First-principles data

| formula | system | theory | remark | bond dissociation energy at 0 K [eV] |
|---|---|---|---|---|
| gas-phase dissociation La(NH2)(NMe2)2 → La(NMe2)2 + NH2 | - | r2SCAN-D4//ωB97X-D3(BJ) | not checked against measurements | 3.77 |
| the gas-phase dissociation YCl2(NiPr2) → YCl(NiPr2) + Cl | - | ωB97M-V//ωB97X-D3(BJ) | not checked against measurements | 5.54 |
| removal of one chlorine atom from an isolated SeCl(NiPr2) molecule to leave Se(NiPr2) | - | PBE0-D3(BJ)//ωB97X-D3(BJ) | not checked against measurements | 2.54 |
| gas-phase dissociation SbH2(OtBu) → SbH(OtBu) + H | - | r2SCAN-D4//ωB97X-D3(BJ) | not checked against measurements | 2.60 |
| removal of one chlorine atom from an isolated SbCl2(NiPr2) molecule to leave SbCl(NiPr2) | - | B2GP-PLYP-D3(BJ)//ωB97X-D3(BJ) | not checked against measurements | 3.50 |
| the gas-phase dissociation SbMe2(NEtMe) → SbMe(NEtMe) + CH3 | - | PBE0-D3(BJ)//ωB97X-D3(BJ) | not checked against measurements | 2.38 |
| gas-phase dissociation SnH3(OSiMe3) → SnH3 + OSiMe3 | - | CCSD(T)//ωB97X-D3(BJ) | not checked against measurements | 4.19 |
| gas-phase dissociation LaCp2H → LaCp2 + H | - | B2GP-PLYP-D3(BJ)//ωB97X-D3(BJ) | not checked against measurements | 2.83 |
| gas-phase dissociation CrO2(OH)(OiPr) → CrO2(OiPr) + OH | - | ωB97M-V//ωB97X-D3(BJ) | not checked against measurements; the double hybrid and the other functionals disagree | 3.23 |
| gas-phase dissociation SeMe(OtBu) → SeMe + OtBu | - | CCSD(T)//ωB97X-D3(BJ) | not checked against measurements | 2.39 |
| the gas-phase dissociation BCl2(acac) → BCl2 + acac | acac: acetylacetonato | CCSD(T)//ωB97X-D3(BJ) | not checked against measurements | 5.74 |
| gas-phase dissociation Si(nBu)F3 → Si(nBu)F2 + F | - | CCSD(T)//ωB97X-D3(BJ) | not checked against measurements | 7.12 |
| gas-phase dissociation LaCl3(NCMe) → LaCl2(NCMe) + Cl | NCMe: acetonitrile | CCSD(T)//ωB97X-D3(BJ) | not checked against measurements | 5.11 |
| gas-phase dissociation SeH(OSiMe3) → Se(OSiMe3) + H | - | PBE0-D3(BJ)//ωB97X-D3(BJ) | not checked against measurements | 2.88 |
| the gas-phase dissociation Mo(vtms)(CO)5 → Mo(vtms)(CO)4 + CO | vtms: vinyltrimethylsilane | PBE0-D3(BJ)//ωB97X-D3(BJ) | not checked against measurements; a structure keeps a stray imaginary mode | 1.32 |
| gas-phase dissociation CoCp(CO)(NMe3) → CoCp(CO) + NMe3 | - | PBE0-D3(BJ)//ωB97X-D3(BJ) | not checked against measurements; the double hybrid and the other functionals disagree; a ground state's spin is unsure | 0.60 |
| gas-phase dissociation InCl2(iPr-amd) → InCl(iPr-amd) + Cl | iPr-amd: N,N'-diisopropylacetamidinato | PBE0-D3(BJ)//ωB97X-D3(BJ) | not checked against measurements | 4.03 |
| gas-phase dissociation BMe2(SiMe3) → BMe(SiMe3) + CH3 | - | B2GP-PLYP-D3(BJ)//ωB97X-D3(BJ) | not checked against measurements | 4.15 |
| bond scission in a free V(NCO)4 molecule to form V(NCO)3 and NCO | - | r2SCAN-D4//ωB97X-D3(BJ) | not checked against measurements; a structure keeps a stray imaginary mode | 3.64 |
| gas-phase dissociation ScH(NMe2)2 → Sc(NMe2)2 + H | - | CCSD(T)//ωB97X-D3(BJ) | not checked against measurements | 3.21 |
| gas-phase dissociation HfCp(NMe2) → Hf(NMe2) + Cp | - | CCSD(T)//ωB97X-D3(BJ) | not checked against measurements | 4.17 |
| gas-phase dissociation Co(CO)2(NO)(py) → Co(CO)(NO)(py) + CO | py: pyridine | B2GP-PLYP-D3(BJ)//ωB97X-D3(BJ) | not checked against measurements | 1.84 |
| gas-phase dissociation SiCl3(NEt2) → SiCl2(NEt2) + Cl | - | CCSD(T)//ωB97X-D3(BJ) | not checked against measurements | 4.75 |
| gas-phase dissociation Si(iBu)Cl3 → SiCl3 + iBu | - | CCSD(T)//ωB97X-D3(BJ) | not checked against measurements | 3.94 |